Simulation summary

compound; space group; system; theory; remark; electron effective mass m* [m_0]; measured
wurtzite CdTe; P63mc; -; PBE+D3(BJ); -; 0.07; CdTe (F-43m): electron mass = 0.11 m_e (298 K)
GaAl2PSb2; Cm, No. 8; -; DFT-PBEsol; -; 0.23; -
wurtzite cadmium selenide; -; (0001)-plane biaxial strain: -3%; PBE+D3(BJ); -; 0.07; unstrained CdSe (P63mc): electron mass = 0.13 m_e (at Γ)
antifluorite Rb2Se; Fm-3m; -; GLLB-SC; -; 0.39; -
cooperite (platinum(II) sulfide); -; under uniaxial strain of -2.25% in the [001] direction; DFT (LDA); -; 1.10; -
Li4HCl3; Pm-3m, No. 221; -; PBE+D3(BJ); -; 0.68; -
AlBN2; P-4m2, No. 115; (110)-plane biaxial strain: +2%; DFT-PBEsol; doubtful; 0.51; -
InAl2N3; I-4m2, No. 119; (001)-plane biaxial strain: -1.5%; GLLB-SC; -; 0.25; -
nitratine (NaNO3); R-3c; at 7.5 GPa; DFT-r2SCAN; doubtful; 2.92; -
2H-SnS2; P-3m1; -; PBE+D3(BJ); -; 0.38; -
GaBP2; P3m1, No. 156; -; PBE+D3(BJ)+SOC; doubtful: the gap is so narrow that the bands may be inverted; 0.32; -
AlGaN2; R-3m, No. 166; -; DFT-r2SCAN; -; 0.33; -